We ran r2SCAN+rVV10 on the band of the bend of OH bonded to Si (mixed with the Si-O stretch of OH bonded to Si; one mode per cell) at the reacting site after the step O-HfCl3* + H2Se → O-HfCl2(SeH)* + HCl (earlier: HfCl4 binds at O-H and loses Cl as HCl) on low-cristobalite SiO2(101) (single-silanol coverage: 4.9 nm⁻²) (1.6 nm² cell) (remark: the product may have lower forms) and found that its fraction of the band's vibrational character from the assigned motion is 62 %.
We ran r2SCAN on Al3Sc (scandium trialuminide) (No. 221) (L12 structure, in compression along [111], other stresses relaxed) (remark: past the first instability in r2SCAN) and found that its elastic strain energy per atom under a compressive strain of 14% is 265.0 meV atom⁻¹, its elastic strain energy per atom under a compressive strain of 16% is 354.0 meV atom⁻¹, its elastic strain energy per atom under a compressive strain of 18% is 454.7 meV atom⁻¹, its elastic strain energy per atom under a compressive strain of 19% is 509.1 meV atom⁻¹, its elastic strain energy per atom under a compressive strain of 20% is 565.0 meV atom⁻¹ and its elastic strain energy per atom under a compressive strain of 22% is 671.3 meV atom⁻¹.
We ran LAK on r2SCAN geometries on Be-doped BAs (F-43m, 3.12% of B sites substituted, 1.1×10²¹ cm⁻³) (periodic array of neutral dopants, at the undoped r2SCAN lattice, no spin-orbit coupling) (remark: the same calculation in HSE06 missed its lab check) and found that its calculated bandgap shift of the undoped host with the same number of holes and a uniform compensating background is 0.018 eV, its optical effective mass m*_opt of the dopant-free host with as many holes and a uniform neutralizing background is 0.358 m_0 and its bare plasma frequency ωp of the pristine host at equal hole density in a uniform neutralising background is 2.10 eV.
When gaseous SbH2(NHMe) (name: dihydrido(methylamido)antimony) is calculated with G0W0@ωB97X-D3(BJ)//ωB97X-D3(BJ) (remark: not checked against measurements), the binding energy of occupied level 8 counted down from the HOMO, degenerate levels counted once is 18.4 eV, the binding energy of occupied level 9 counted down from the HOMO, degenerate levels counted once is 21.7 eV and the binding energy of occupied level 10 counted down from the HOMO, degenerate levels counted once is 27.0 eV.
When the reaction SiH4* → SiH3* + H* on Si-terminated PtSi(011) (axes b < a < c) precovered with 3.8 CH3 per nm² (1.58 nm² cell) is calculated with optB88-vdW//rev-vdW-DF2 (remark: not checked against measurements), the reaction energy for separately adsorbed reactants and products is -1.17 eV.
When gaseous CoCp(NMe3) (name: (cyclopentadienyl)(trimethylamine)cobalt) is calculated with binary-encounter-Bethe (BEB) theory on G0W0 levels//ωB97X-D3(BJ) (remark: not checked against measurements), the peak value of the total electron ionisation cross-section Q_ion is 30.0 Å² and the incident electron energy at maximum ionization cross section is 78 eV.
When Rh substituting for In (Rh_In) in w-indium mononitride is calculated with HSE06, the shortest Rh–N separation, defect charge +2 is 1.93 angstrom and the magnitude of the Rh displacement from its lattice site for defect charge +2 is 0.03 angstrom.
When HCHO(ads) → HCO(ads) + H(ads) on Mo(110) at a PhEt precoverage of 1.7 nm⁻² (1.75 nm² cell, PhEt: ethylbenzene) is calculated with harmonic transition-state theory on r2SCAN+rVV10//rev-vdW-DF2 (remark: the same calculation in rev-vdW-DF2 missed its lab check on clean surfaces' barriers; the search may have missed a lower arrangement of the layer), the log10 kf(200 °C) in s⁻¹ is 9.8, the log10 kf(300 °C) in s⁻¹ is 10.4, the log10 kf(400 °C) in s⁻¹ is 10.8 and the common logarithm of the rate constant of the back reaction in s⁻¹ per site, at 300 °C and unit coverages is 4.6.